With r2SCAN meta-GGA, we obtain for LaGaGe (I4₁md, No. 109) a V/N of 23.4 Å³/atom.
With GGA-PBE, we obtain for Ti₃B₅C (P6̄2m, No. 189) a G of 234 GPa and an elastic modulus (E) of 540 GPa.
Calculations on KSc2SbSe2 (P-3m1) with r2SCAN meta-GGA yield a calculated lowest direct bandgap of 0.91 eV.
Calculations on WReCo₂B₂ (Pmc2₁, No. 26) with r2SCAN meta-GGA yield a G of 196 GPa and an elastic modulus (E) of 499 GPa.